When vacant O site in low-density amorphous InGaZnO$_{4}$ (mass density 5.53 g/cm³) (S4 (168-atom structural model)) is calculated with HSE06 + transition-state theory with r²SCAN prefactors (remark: a learned potential made the glass; not checked against measurements; corrected for the glass's own relaxation), the log10 of the defect's diffusivity in cm²/s (charge +2, at 100 °C) is -18.4, the log10 of the defect's diffusivity in cm²/s (charge +2, at 200 °C) is -14.7, the log10 of the defect's diffusivity in cm²/s (charge +2, at 300 °C) is -12.2 and the log10 of the defect's diffusivity in cm²/s (charge +2, at 400 °C) is -10.5.